Calculated properties

Formula & Symmetry & System & Method & Remark & Result \\
\hline
monoclinic HfO2 & P21/c & indium substituting for hafnium adjacent to niobium substituting for hafnium, charge +1, spin 1/2, about C1 symmetry, nucleus: O with 3 Hf at 2.04 to 2.15 Å, 2.73 Å from the atom with the most spin & HSE06 & - & spin-up minus spin-down p occupation in the atom's PAW sphere 0.052 electrons \\
reaction Hf(MeCp)2(NH2)* → Hf(MeCp)2* + NH2* on Hf/N-terminated HfN(100) & - & - & r2SCAN+rVV10//rev-vdW-DF2 & the same calculation in rev-vdW-DF2 missed its lab check & forward activation barrier from the adsorbed reactant 1.05 eV \\
Si0.5Ge0.5(100)-(2×1), with one Cl on each dimer atom & - & etch step (*Si)2(*SiCl)GeCl + H(g) → (*Si)(*SiCl)GeHCl + *Si• (H• breaking the Ge-Si back bond, from the Ge side), at a site with one Ge that starts bonded to Cl at 2.16, Si at 2.40, Si at 2.41 and Si at 2.46 Å, whose 2.41 Å bond breaks, 1.22 nm² cell & HSE06-D3(BJ)//r2SCAN+rVV10 & not checked against measurements; one random arrangement of the alloy; the product isn't quite the equation's & reaction energy ΔE at the best site identified (product minus isolated reactants) -0.71 eV \\
a-InGaZnO4 functionalized with OH at 6.9 groups/nm² & - & reacted Zr(NEtMe)4 (turned into C12H33N4Zr (with H from the slab, on Ga and O)), adsorbed at an areal density of 0.43/nm² & r2SCAN on r2SCAN+rVV10 geometries & one small patch, and a learned potential made the glass; the surface is metastable, as it has a lower form; other products may be lower & ΔVL on adsorption with respect to the adsorbate-free substrate -0.20 eV \\
isolated (100)-oriented AlN film with 6 cation layers, taken from the body-centred tetragonal P42/mnm structure & - & orientation referred to a 5.3 Å × 5.3 Å × 3.1 Å cell, 2×1 periodic cell, after adsorption of 3 H2O per 33 Å² on each face & PBEsol on r2SCAN+rVV10 geometries & the same calculation in r2SCAN+rVV10 missed its lab check & surface energy per unit area (mean of both faces, relative to the crystal and free H2O at 0 K) -1.72 J/m^2; E_ads per H2O on the clean slab (negative if exothermic) -2.321 eV \\
β-Si3N4(0001) with 6.0 OH and 6.0 NH per nm², after replacing 0.7 OH per nm² by Br & - & reaction OH(surface) + 1/2 Br2(g) → Br(surface) + 1/2 O2(g) + 1/2 H2(g), A = 1.50 nm² per surface cell & rev-vdW-DF2//r2SCAN+rVV10 & not checked against measurements; the starting surface has a lower form & coverage-averaged reaction energy, 0 → this coverage 2.35 eV \\
amorphous SiO2 with 4.1 OH per nm² & - & band of the umbrella of CH3 bonded to Si (2 modes per cell) at the reacting site after the step O-H* + SiMe3(NEt2) → O-SiMe2(NEt2)* + CH4, 1.5 nm² cell & PBEsol & such values missed their lab check in r2SCAN+rVV10; one small patch, and a learned potential made the glass; the product may have lower forms & intensity-weighted average harmonic wavenumber 1221 cm-1 \\
amorphous InGaZnO_x (In/Ga/Zn molar ratio 10/1/1) & - & In atom (bonded to 5 O; 3.85 Å from the defect) at an O vacancy holding one H (charge -1; as H on metal; the missing O was bonded to 4 In; nearest metals In at 2.0 Å, In at 2.5 Å, In at 2.5 Å, Ga at 2.7 Å and In at 3.2 Å) & HSE06 on r2SCAN geometries & such values missed their lab check, which had only other elements; a learned potential made the glass; it may ionize in a larger cell; metals trap two of the electrons, and in HSE06 such forms are almost never as stable as charge +1; includes a lasting rearrangement of the glass & ¹¹⁵In quadrupolar coupling constant C_Q 126 MHz \\
HfZrO4 & Pc & La on Hf's site next to Ta on Hf's site, polar orthorhombic phase, Hf and Zr in alternate (001) planes, charge +1, spin 1/2, about C1 symmetry, nucleus: Ta with 7 O at 1.87 to 2.27 Å, part of the defect, 3.75 Å from the atom with the most spin & PBEsol on HSE06 geometries & a lower, rearranged state exists & Voronoi spin population of the atom 0.000 electrons \\
Ru & P63/mmc & (0001) cleavage through a layer of interstitial H, H coverage 5.26 atoms nm⁻² or 1 per 3 primitive 1×1 cells, no net cell charge, cleavage through a 2.13 Å interlayer gap & PBEsol on rescaled r2SCAN geometries & not checked against measurements & change in the work of rigid separation from the pure host value, per hydrogen atom -1.04 eV; rigid-block cohesive strength estimated at the separation of maximum traction in r2SCAN 38.1 GPa; relative change in cohesive strength vs. the pure crystal (estimated at the r2SCAN peak-stress separation) -9.5 % \\
(La, H)-codoped Pbcn Hf0.5Zr0.5O2 with 6.25% of the cations replaced by La and 3.12% of the anions by H & - & fully relaxed, single Hf15Zr15La2O62H2 SQS & r2SCAN+rVV10 & not checked against measurements & energy difference from the polar Pca2_1 phase, E − E(Pca2_1) 88.9 meV per formula unit \\
gaseous BMe2(CH2SiMe3) & - & name: dimethyl(trimethylsilylmethyl)borane & binary-encounter-Bethe (BEB) theory on G0W0 levels//ωB97X-D3(BJ) & not checked against measurements & total electron-impact ionization cross section at 100 eV 23.8 Å²; total electron-impact ionization cross section at 200 eV 18.4 Å²; total electron-impact ionization cross section at 500 eV 10.5 Å²; total electron-impact ionization cross section at 1000 eV 6.32 Å² \\
amorphous indium gallium oxide with an atomic In:Ga ratio of 3:1 & - & metal with a share of the trapped electrons at interstitial H (charge -1; with two electrons trapped on metals) & LAK on r2SCAN geometries & such values missed their lab check, which had only other elements; a learned potential made the glass; most sites may ionize in a larger cell; some sites aren't minima in HSE06; most sites include a lasting rearrangement of the glass; most sites are probably less stable than at charge +1 & average magnitude of C_Q = e²qQ/h for ¹¹⁵In over the 13 sites with In–O coordination number 5 210 MHz \\
Ti in fcc Rh: grain-boundary diffusion, Σ9 (221)[1-10] symmetric tilt & - & - & PBEsol & the same calculation in r2SCAN missed its lab check & energy barrier for migration along [1-10] of the pair formed by Ti on a Rh site and a Rh vacancy 1.01 eV; energy barrier for migration along [11-4] of the pair formed by Ti on a Rh site and a Rh vacancy 1.36 eV; migration energy of the Ti interstitial or interstitialcy along [1-10] 0.55 eV; migration energy of the Ti interstitial or interstitialcy along [11-4] 1.53 eV \\
Mo(C6H6)2(ads) → Mo(C6H6)(ads) + C6H6(ads) on O-covered Mo(321), initial O coverage 10.8 atoms nm⁻² & - & lateral cell area: 1.67 nm² & optB88-vdW//rev-vdW-DF2 & the same calculation in rev-vdW-DF2 missed its lab check on clean surfaces' barriers; the barrier may be far too high, as the top wasn't joined to the reactant; no saddle, as the path falls straight to the products & apparent activation energy along the proposed path, relative to the reactant in the gas phase 0.56 eV \\
one Mn adatom on the Cu(111) surface biaxially compressed by 1.5% & - & - & PBEsol & not checked against measurements & adatom migration barrier for hopping in the most favorable direction 0.026 eV \\
wurtzite AlN alloyed with Be and Ti at 16.7% and 16.7% of the cation sites, respectively & - & zero external stress, single Al32Be8Ti8N48 SQS cell, concerted ferroelectric switching via layered hexagonal geometry & r2SCAN+rVV10 & not checked against measurements & transition-state energy for polarization switching, relative to the initial polar state 136.6 meV per formula unit; reaction energy of polarization switching, E_final − E_initial, without dopant rearrangement -0.4 meV per formula unit; ferroelectric polarization Ps along c, half of the total reversal 2P_s 129.0 μC/cm2 \\
amorphous InGaZnO_x (In/Ga/Zn molar ratio 3/1/1) & - & O atom (of a hydroxyl; neighbours Zn at 1.96 Å (which has 4 O), Zn at 2.06 Å (4 O), In at 2.22 Å (6 O); H at 0.984 Å; 0.98 Å from the defect) at interstitial H (charge +1; as a hydroxyl; nearest metals Zn at 2.4 Å, Zn at 2.4 Å, In at 2.7 Å, In at 2.9 Å and Ga at 3.0 Å), convolved with a 1 eV broadening function, energies calibrated on the observed peak of ZnO & LAK with a full core hole on r2SCAN geometries & such values missed their lab check; a learned potential made the glass & O K-edge absorption threshold (taken at a cross-section of 0.25 Mb) 533.83 eV; E_centroid (O K-edge XAS, 528–548 eV) 539.62 eV; energy position of peak 1 of 3 in the O K-edge X-ray absorption near-edge structure 536.1 eV; energy position of oxygen K-edge XANES peak 2 of 3 538.3 eV; O K-edge absorption peak energy (3rd of 3 peaks) 546.9 eV \\
reaction Al(dmap)Cl* → AlCl* + dmap* on Al/Cu-terminated θ-CuAl2(101) & - & dmap: 1-dimethylamino-2-propoxide & harmonic transition-state theory on RPBE//rev-vdW-DF2 & - & decadic logarithm of the forward rate coefficient in s⁻¹ at 200 °C 2.5; decadic logarithm of the forward rate coefficient in s⁻¹ at 300 °C 4.5; decadic logarithm of the forward rate coefficient in s⁻¹ at 400 °C 5.8; log₁₀(k_−1/s⁻¹), reverse step, per site with θ = 1 for each reacting adsorbate, T = 300 °C 9.3 \\
MoC & P-6m2 & platinum in an interstitial position & optB86b-vdW on r2SCAN geometries & not checked against measurements; it pushes an atom of C off its site & solution energy of Pt relative to bulk Pt 9.70 eV \\
HBr adsorbed on a fluorinated α-Al2O3(0001) surface bearing 5.1 terminal F/nm² and 5.1 bridging F/nm² & - & molecular adsorption, coverage 0.73 nm⁻² & ωB97M-V//r2SCAN+rVV10 & not checked against measurements & E_ads (negative for stable adsorption) -0.33 eV \\
the gas-phase ligand exchange NbI5 + BCl3 → NbClI4 + BCl2I & - & - & ωB97X-D3(BJ) & - & length of the new niobium–chlorine bond in the first reaction product 2.30 Å; MBO of the newly formed Nb–Cl bond in product 1 1.17; net atomic charge of Nb in the first product by Hirshfeld partitioning 0.51 e; length of the new boron–iodine bond in the second reaction product 2.11 Å; BO_Mayer(B–I) of the new bond in product 2 1.32; B Hirshfeld charge (product 2) 0.11 e \\
bare anatase TiO2(101) & - & surface Ti atom (bonded to 5 O, and to I of the adsorbate; 0.8 Å below the adsorbate-free surface's top heavy atom) beside reacted SiH2I2 (split into H2ISi (on O and Ti) and I (on Ti)), coverage 0.86 per nm² & HSE06 ΔSCF on r2SCAN+rVV10 geometries & its lab check passed, but had no case like this; other products may be lower; less sure, as electrons probably drifted into a level that the hole pulls down; less sure for a transition metal in a compound & binding energy offset of the titanium 2p3/2 photoemission peak from the substrate's own peak -0.29 eV \\
bixbyite In2O3 & Ia-3 & fluorine in an interstitial position, spin magnetic moments of 1 and 0 μB in charge states 0 and -1, respectively & HISS & such values missed their lab check & vertical emission energy for radiative electron capture at charge state 0 0.23 eV \\
amorphous indium zinc oxide with an atomic In:Zn ratio of 5:1 & - & O atom (bonded to 3 In at 2.00 to 2.12 Å), undefected host, quenched structure no. 5 & r²SCAN & such values missed their lab check; a learned potential made the glass & NQCC C_Q for ¹⁷O 5.33 MHz; quadrupolar asymmetry 0.01 \\
c-Si & - & bismuth at a substitutional site adjacent to selenium at a substitutional site, charge 0, spin 1/2, about C3v symmetry, nucleus: Si with 3 Si at 2.33 to 2.34 Å and 1 Se at 2.44 Å, with the most spin, mean of 3 alike & r2SCAN on HSE06 geometries & probably depends on the cell's size & Voronoi spin population of the atom 0.110 electrons \\
gas-phase protolysis Rh(CH2CHCHCH2)Cp + CH3C(O)OH → Rh(CH2CHCHCH2)(CH3C(O)O) + CpH & - & - & transition-state theory with Eckart tunneling on ωB97M-V//ωB97X-D3(BJ) & this method missed its lab check on rates & log₁₀[k∞(100 °C)/(cm³ molec⁻¹ s⁻¹)] -31.5; log₁₀[k∞(200 °C)/(cm³ molec⁻¹ s⁻¹)] -28.1; log₁₀[k∞(300 °C)/(cm³ molec⁻¹ s⁻¹)] -25.9; log₁₀[k∞(400 °C)/(cm³ molec⁻¹ s⁻¹)] -24.3 \\
Au & Fm-3m & interstitial fluorine (F_i) diffusion & PBEsol + harmonic transition-state theory on rescaled r2SCAN geometries and vibrations & not checked against measurements; most of the impurity would be trapped at vacancies, so a measured diffusivity would be lower & log10 of the diffusion coefficient in m²/s at 100 °C -11.8; log10 of the diffusion coefficient in m²/s at 400 °C -9.5; log10 of the diffusion coefficient in m²/s at 800 °C -8.4; diffusion Ea (local Arrhenius slope, 400 °C) 0.39 eV; common logarithm of the diffusion frequency factor D₀ in m²/s at 400 °C -6.6 \\
Ir(100) slab, initially bare, with O surface coverage of 20.4 atoms per square nanometre & - & reaction 1/2 O2(g) → O(surface), A = 1.18 nm² per surface cell & RPBE//r2SCAN+rVV10 & r2SCAN+rVV10 missed its lab check; a rebuilt layer, which a real surface needn't reach; r2SCAN+rVV10's magnetism here may be an artefact; this coverage is unstable against its neighbours, or a lower structure was missed & coverage-averaged reaction energy, 0 → this coverage -0.86 eV; mean differential reaction energy over the coverage step from 13.6 per nm² to this coverage -0.05 eV \\
Ti2CN & I41/amd & Cl trapped at a vacancy of N & RPBE on rescaled r2SCAN geometries & not checked against measurements; the lowest interstitial has a host atom off its site, which may take a high barrier to reach; in the undisturbed crystal it would dissolve less, bind to vacancies much more strongly and perhaps move faster; the small cell strains the interstitial, raising its energy & log₁₀ cv for 50% Cl trapping at 100 °C (cv in vacancies per host atom) -71.3; log₁₀ cv for 50% Cl trapping at 400 °C (cv in vacancies per host atom) -39.4; log₁₀ cv for 50% Cl trapping at 800 °C (cv in vacancies per host atom) -24.5 \\
EtSH adsorbed on GaN(0001), with H on three in four of the top Ga atoms & - & coverage 0.95 per nm², intact & RPBE-D3//r2SCAN+rVV10 & not checked against measurements; the slab has an unscreened polarization field & E_ads (negative for stable adsorption) -1.29 eV \\
the reaction SiF2CH3* → SiFCH3* + F* on Mo/Si-terminated tetragonal MoSi2(110) & - & - & r2SCAN+rVV10//rev-vdW-DF2 & not checked against measurements & ΔE_rxn (species adsorbed separately) 0.62 eV \\